DFT results

compound & symmetry & case & functional & remark & result \\
\hline
SnZnS$_2$ & R3m, #160 & nanosheet, 1 layer & GLLB-SC & - & directionally averaged hole effective mass (harmonic mean) 2.111 m₀ \\
L12 PtNi$_3$(111) surface & - & 8.4 Å film & WC & doubtful: it includes the strain energy of another functional's geometry & surface formation energy 2.1 J/m² \\
HfSSe & P3m1, #156 & nanosheet, 2 layers & r²SCAN & doubtful & electron affinity (EA) 5.0 eV \\
Hf$_2$Pd & I4/mmm, #139 & - & r²SCAN & doubtful: the run may have ended in a false, metastable or unconverged electronic or spin state & D(E) averaged from about 0.2 eV below to about 0.2 eV above E$_F$ 1.516 states/eV per atom; mean carrier speed at the Fermi energy 2.630 10⁵ m/s \\
marcasite-type RuP$_2$(110) surface & Pnnm, #58 & 7.7 Å film & r²SCAN+rVV10 & doubtful: it includes the strain energy of another functional's geometry & surface formation energy 2.3 J/m² \\
Na2PtC2 & P-3m1 & neutral Na interstitial, 30-atom cell, from the pure elements & PBE & doubtful & formation energy -0.1 eV \\
NbW$_2$MoS$_8$ & P$\bar{6}$m2, #187 & Sb substitutional on S (site 4 of 4), 3.12% Sb & GFN1-xTB (tight binding) & doubtful: it relaxed to a cell whose proportions differ from the given one's by over 8% & D(E) averaged from about 0.4 eV below to about 0.4 eV above E$_F$ 0.304 states/eV per atom \\
t-HfO$_2$(100) surface & - & 3.6 Å film & PBE & doubtful: it includes the strain energy of another functional's geometry & surface formation energy 0.8 J/m² \\